Simulation summary

[r2SCAN ΔSCF on r2SCAN+rVV10 geometries] bare Rh(111) surface, surface Rh atom (bonded to 9 Rh, and to F of the adsorbate; 0.1 Å above the adsorbate-free surface's top heavy atom; one of 3 alike) beside intact adsorbed TiF4, at a coverage of 1.01/nm² (remark: its lab check passed, but had no case like this): core-level Rh 3d5/2 binding energy (from the Fermi level, calibrated to one measured line) = 306.97 eV, core-level Rh 3d5/2 binding-energy shift (relative to the substrate's own line) = -0.25 eV, initial-state part of the Rh 3d5/2 shift (relative to the substrate's own line) = -0.28 eV, final-state (screening) part of the Rh 3d5/2 shift (relative to the substrate's own line) = 0.03 eV